intermetallic LiRuSn₄ (I4/mcm), r2SCAN structure / r2SCAN+SOC + Boltzmann transport with a constant mean free path (remark: the same calculation in r2SCAN missed its lab check; so anisotropic that a polycrystal's value can lie far from the mean) / normal Hall coefficient at 295 K (low field along a, negative for n-type conduction): 7.22 ×10⁻¹⁰ m³/C / RH (ordinary, B → 0, B ∥ c, T = 295 K, negative if electron-like): 15.0 ×10⁻¹⁰ m³/C / ordinary Hall effect (OHE) coefficient averaged over orientations at 295 K (weak field, negative for electrons): 9.81 ×10⁻¹⁰ m³/C
Y-doped wurtzite AlN with Y on 16.7% of cation sites, (0001) film at +1% biaxial strain, one quasi-random Al40Y8N48 cell, uniform polarization reversal through the layered hexagonal structure / PBEsol (remark: the same calculation in r2SCAN+rVV10 missed its lab check; real films switch at far lower fields) / intrinsic coercive field for forward switching, from the steepest slope of the energy path: 26.0 MV/cm / intrinsic coercive field from the maximum slope of the switching path, backward: 25.8 MV/cm
La-doped wurtzite AlN with La on 8.33% of cation sites, filling adjacent (0001) planes one after another, stress-free, Al44La4N48 cell / r2SCAN+rVV10 (remark: the same calculation in HSE06 missed its lab check) / calculated band gap Eg (counting any defect levels): 2.70 eV
Sr atom dissolved interstitially in amorphous SiO₂, Fermi level at mid-gap / DD-PBE0 on r2SCAN geometries (remark: not checked against measurements; a learned potential made the glass) / charge state with the lowest formation energy: 2 e
bare Cu(111), C atom (in C6H6N; bonded to N and 2 C) of the adsorbed product of the step aniline → NHPh* + H* (aniline dissociates at a bond to H), coverage 1.14 per nm² / r2SCAN+rVV10 (remark: the product may have lower forms) / length of the C–N bond: 1.41 Å / bond distance R(C–C): 1.41 Å / height z (z = 0 at the top heavy atom of the adsorbate-free surface): 2.3 Å
amorphous In-Ga-Zn oxide (In:Ga:Zn = 2:1:2), O atom (bonded to 1 In, 1 Ga and 1 Zn; 2.92 Å from the defect) at an O vacancy holding one H (charge +1; as H on metal; the missing O was bonded to 3 In and 1 Zn; nearest metals Zn at 1.8 Å, In at 2.2 Å, In at 2.4 Å, In at 2.6 Å and In at 3.2 Å) / HSE06 on r2SCAN geometries (remark: such values missed their lab check; a learned potential made the glass) / C_Q(¹⁷O): -3.61 MHz
La/Ta co-doped tetragonal ZrO₂ (P42/nmc) with 6.25% La and 6.25% Ta on the cation sites, stress-free, one quasi-random Zr28La2Ta2O64 cell / r2SCAN+rVV10 (remark: not checked against measurements) / smallest pseudocubic lattice constant: 5.112 Å / intermediate edge length of the pseudocubic cell: 5.125 Å / largest of the three pseudocubic cell lengths: 5.233 Å
the gas-phase dissociation WOF⁻ → WO + F⁻ / ωB97M-V//ωB97X-D3(BJ) (remark: not checked against measurements; a ground state's spin is unsure) / dissociation energy at 0 K: 4.37 eV
amorphous In-Ga oxide (In:Ga = 1:5), Ga atom (bonded to 6 O at 1.91 to 2.24 Å), defect-free, quenched sample 2 / r2SCAN with semicore states (remark: such values missed their lab check; a learned potential made the glass) / nuclear quadrupole coupling constant C_Q of ⁷¹Ga: -12.1 MHz
homogeneous gas-phase silylation step Rh(CH₂CHCH₂)₃ + SiHCl₃ → Rh(CH₂CHCH₂)₂(SiCl₃) + CH₃CHCH₂ / r2SCAN-D4//ωB97X-D3(BJ) (remark: not checked against measurements) / ΔHr(T = 298 K): -71.4 kJ mol⁻¹
intermetallic NiAl (Pm3̄m), Al-on-Ni antisite defect / r2SCAN + dilute-defect thermodynamics (remark: not checked against measurements) / Arrhenius formation energy at 300 °C at exact stoichiometry: 2.18 eV / E_f^eff (300 °C, 0.2 at.% excess Al): 0.81 eV / E_f^eff (300 °C, 0.2 at.% excess Ni): 2.86 eV
fluorite CaF₂, P incorporated on the F sublattice / G0W0@r2SCAN + r2SCAN relaxation energies (remark: an unsure finite-size correction; the host's gap may be too narrow; not converged with the cell's size; not checked against measurements) / (4+/2+) transition level above the valence band: 5.12 eV
a-In–Ga–Zn–O with cation ratio In:Ga:Zn = 1:2:1, O atom (neighbours Ga at 1.96 Å (which has 5 O), In at 2.07 Å (5 O), In at 2.12 Å (6 O); 3.97 Å from the defect) at an O vacancy (charge 0; the missing O was bonded to 2 Ga and 1 Zn; nearest metals Zn at 1.6 Å, Ga at 1.6 Å, Ga at 1.6 Å, Ga at 3.1 Å and Ga at 3.3 Å) / HSE06 on r2SCAN geometries (remark: such values missed their lab check; a learned potential made the glass) / C_Q(¹⁷O): 5.54 MHz / η (EFG): 0.72
molybdenum nickel boride Mo₃NiB₃ (Cmcm), r2SCAN structure, axes a < b < c / r2SCAN / G/A (ballistic) across (111): 0.503 ×10¹⁵ S/m²
Sc-substituted GaN in the rocksalt structure (Sc cation-site fraction 4.17%), stress-free, one quasi-random Ga46Sc2N48 cell / r2SCAN+rVV10 (remark: this method missed its lab check) / energy referenced to the wurtzite polymorph: 812.3 meV per formula unit
an O vacancy near the interface of amorphous SiO2 on amorphous InGaZnO4 (model 2), 1.8 Å into the amorphous SiO2 from interface 2 / r2SCAN (remark: one site in one model; a metastable level in HSE06; the same calculation in HSE06 missed its lab check) / +1/0 trap level above the valence band edge of amorphous InGaZnO₄: 1.48 eV
cubic Y₂O₃ (Ia3̄), pair made of a vacancy on the O sublattice and a vacancy on the O sublattice, charge +1, spin 1/2, about C2 symmetry, nucleus: O with 4 Y at 2.24 to 2.32 Å, 4.5 Å from the atom with the most spin, mean of 2 alike / HSE06 / ¹⁷O principal hyperfine coupling constant (smallest in magnitude): -4.92 MHz / ¹⁷O HFC principal value Aii (second largest in magnitude): -5.13 MHz / ¹⁷O principal hyperfine coupling constant (largest in magnitude): -9.98 MHz / A_iso^core(¹⁷O): 0.99 MHz
diamond (C), substitutional B atom, neutral, 1 unpaired electron, 1e20 defects/cm³ / PBEsol (partly with r2SCAN force constants) + T-matrix and Boltzmann transport (remark: the same calculation in r2SCAN missed its lab check; leaves out scattering by the defect's spin or reorientation; the change in the bonds probably reaches beyond the atoms calculated; rough, as its electronic state depends on the k-points; the force constants are rough; sensitive to a small gap between the defect's levels) / κ_lat at room temperature with the defects modeled as pure mass disorder: 2280 W/mK / lattice thermal conductivity κL at room temperature including only the force-constant perturbation of the defect: 1230 W/mK
wurtzite Zn0.67Mg0.33O with Sn on 2.08% of the cation sites and compensating vacancies on 2.08% of the cation sites, stress-free, one quasi-random Zn30Mg16SnO48 cell / LDA (remark: not checked against measurements; linear only in small strains) / longitudinal acoustic velocity along c (open circuit): 6.00 km/s
a-In–Ga–Zn–O with cation ratio In:Ga:Zn = 4:2:3, Zn atom (bonded to 4 O; 3.58 Å from the defect) at an O vacancy (charge 0; the missing O was bonded to 2 In and 2 Zn; nearest metals In at 2.1 Å, Zn at 2.1 Å, Zn at 2.6 Å, In at 3.2 Å and In at 3.5 Å) / r2SCAN (remark: such values missed their lab check; a learned potential made the glass; it may ionize in a larger cell; includes a lasting rearrangement of the glass) / electric quadrupole interaction constant C_Q(⁶⁷Zn): -14.8 MHz / η (EFG): 0.18
second transition state in the aqueous cleavage of the Si-O bond of Si(OSiH3)2(OH)-OSiH3 (a cluster model of SiO2) by HF with acetic acid, 3 further explicit waters, etchant at 1 mol/L, its parts already together, associative path; at this point: H transfer / ωB97M-V/SMD//B3LYP-D4 / Wiberg bond index of the Si–O bond to the leaving group: 0.41 / IAO charge on the central Si atom: 1.92 e / partial charge on the leaving oxygen from intrinsic atomic orbital analysis: -0.89 e
molybdenum silicide MoSi₂ (I4/mmm), substitutional Mn on the Mo site at a stacking fault on the (110) plane, with a shift of 1/4[1-11] / r2SCAN (remark: not checked against measurements; the guest's magnetic state differs between sites) / segregation energy at the site closest to the fault plane (negative = bound): -0.077 eV
CH₂CHOH adsorbed on the Co(0001) surface / rev-vdW-DF2 / closest C(ads)–Co(surf) contact: 1.97 Å / maximum C-H bond length within the adsorbate: 1.14 Å / adsorbate C–C bond length: 1.45 Å / intramolecular C–O bond length of the adsorbed species: 1.43 Å / intramolecular O–H bond length of the adsorbed species: 0.98 Å
shorted metal-ferroelectric-metal structure of Pca2_1 Hf₀.₅Zr₀.₅O₂(001) with N-terminated MoN(0001) as top and bottom electrodes, 8 cation planes thick, ordered alloy, NiAs-type MoN strained to fit the film, abrupt single-domain model, polarization counted from cubic fluorite / PBEsol on r2SCAN+rVV10 geometries (remark: not checked against measurements; the electrode is strained by up to 8.1%; an electrode reconstructed) / out-of-plane electric field Ez inside the film (negative if antiparallel to P): 2.0 MV/cm
amorphous In-Zn mixed oxide with a molar In-to-Zn ratio of 5:1, Zn atom (bonded to 4 O at 1.86 to 2.05 Å), defect-free, quenched sample 2 / r2SCAN with semicore states (remark: such values missed their lab check; a learned potential made the glass) / electric quadrupole interaction constant C_Q(⁶⁷Zn): 29.5 MHz
gas-phase reaction Ag(NH2) → Ag + NH2 / r2SCAN-D4//PBE0-D3(BJ) (remark: not checked against measurements) / bond dissociation enthalpy, ΔH_298: 176.7 kJ mol⁻¹
the reaction Ti(N(CH3)2)3Cp(g) + 4 AlH3(N(CH3)3)(g) → Al3Ti(s) + AlCp(g) + 4 N(CH3)3(g) + 3 HN(CH3)2(g) + 9/2 H2(g) / rev-vdW-DF2 (remark: this method missed its lab check, putting depositions too far uphill) / ΔE_rxn (electronic): 1.50 eV / reaction free energy ΔG(T = 200 °C, pi = 1 bar for each gas): -3.17 eV / reaction free energy ΔG(T = 300 °C, pi = 1 bar for each gas): -4.13 eV / reaction free energy ΔG(T = 400 °C, pi = 1 bar for each gas): -5.09 eV
Rh (Fm-3m), Ge on Rh's site at the coherent twin boundary on (111) / r2SCAN (remark: this method missed its lab check) / Δγ per 1% of sites (dilute random solution estimate): -4.1 mJ/m²
uncovered GaAs(110) substrate, recoil ejection of As from the surface, kick 25° from the outward normal at a random open azimuth to the As atom, which has 3 As-Ga bonds to the surface and is outermost, 1.35 nm² cell at 0 K, one trajectory after a recoil of 9.215 eV / r2SCAN molecular dynamics / As height change z(12.41 fs) − z(0): 0.54 Å / As height change z(24.53 fs) − z(0): 1.02 Å / As height change z(38.1 fs) − z(0): 1.50 Å / As height change z(56 fs) − z(0): 2.04 Å / As height change z(75.51 fs) − z(0): 2.55 Å / As height change z(96.64 fs) − z(0): 3.02 Å
bare TiN(100), tetrakis(dimethylamido)hafnium adsorbed on a full inhibitor layer of aniline (bound by aniline → C6H6N* + ½ H2; 4.5 per nm²), 1.78 nm² cell / transition-state theory on r2SCAN+rVV10 (remark: not checked against measurements; its electronic state is in doubt; with estimated vibrations) / log10(k_des/s⁻¹) for molecular desorption at 150 °C: 12.2
InGaZnO₄ (amorphous), O atom (bonded to 2 Ga and 1 Zn; 3.23 Å from the defect) at an O vacancy (charge 0; the missing O was bonded to 2 In, 1 Ga and 1 Zn; nearest metals In at 1.9 Å, Zn at 2.0 Å, Ga at 2.0 Å, In at 2.1 Å and Zn at 3.3 Å) / LAK on r2SCAN geometries (remark: such values missed their lab check; a learned potential made the glass) / C_Q(¹⁷O): 4.11 MHz
diamond-cubic Ge (Fd3̄m), substitutional O atom / DD-RSH-CAM (remark: an unsure finite-size correction; a charge may not be stable; not converged with the cell's size; spin-orbit coupling matters here, and is left out; a less sure level; this method missed its lab check) / (-/2-) double acceptor level above the valence band: 0.51 eV / (-/2-) double acceptor level below the conduction band: 0.20 eV